Compound	Symmetry	System	Functional	Result
N<sub>2</sub>SeZr<sub>2</sub>	P6<sub>3</sub>/mmc	As incorporated on the Se sublattice, at the chemical potential limit most favorable to the defect	r2SCAN with HSE06 band edges	defect formation energy with E<sub>F</sub> halfway between the VBM and CBM 0.51 eV
ordered Mg<sub>0.5</sub>Hg<sub>0.5</sub>SnAs<sub>2</sub>	I-4	O incorporated on the As sublattice	HSE06 hybrid DFT	charge-state transition level (+1/0) referenced to the VBM 0.46 eV; charge-state transition level (+1/0) under the CBM 0.00 eV